Calculated properties

compound, space group, theory, remark, result
Nb8Mo7SbO32, Fmm2, HSE, -, signed distance to the hull of all other phases (positive above) 72 meV/atom
ScNb₂O₆, "P2₁/c, No. 14", r²SCAN, -, signed distance to the hull of all other phases (positive above) 44 meV/atom; DOS(EF) 0.18 per eV per atom
TaNb₄C₄, "I4/m, No. 87", r²SCAN, with spin-orbit coupling, signed distance to the hull of all other phases (positive above) 41 meV/atom
YCuTe₂, "P3m1, No. 156", r²SCAN+rVV10, with spin-orbit coupling, signed distance to the hull of all other phases (positive above) 31 meV/atom
CaAu₂In, "Fm-3m, No. 225", r²SCAN+rVV10, with spin-orbit coupling, signed distance to the hull of all other phases (positive above) 47 meV/atom
ordered PbZr₀.₆Ti₀.₄O₃, "Cm, No. 8", HSE, with spin-orbit coupling, signed distance to the hull of all other phases (positive above) 53 meV/atom
RbPt5Ge2, Immm, r²SCAN, with spin-orbit coupling, signed distance to the hull of all other phases (positive above) 51 meV/atom
Sc3MgAl, Cmcm, r²SCAN+rVV10, -, signed distance to the hull of all other phases (positive above) 23 meV/atom; DOS(EF) 0.83 per eV per atom